Q: What does G0W0 from r2SCAN give for RbCdBr3 (rubidium cadmium bromide) (space group P6_3/mmc, hexagonal)?
A: The computed excess of the least direct gap over the band gap by G0W0, before the exciton is 0.00 eV.

Task: estimate the r2SCAN+rVV10 result for SrZrSe3 (strontium zirconium selenide) (space group Pnma, orthorhombic).
Answer: net moment 0.00 μB/atom

Task: estimate the r2SCAN+U result for Ba2MnO6U (space group Fm-3m, cubic).
Answer: energy of formation -3.20 eV/atom

Task: estimate the DFT-PBE result for Y2GeIBr (space group P3m1).
Answer: volume 34.1 Å³/atom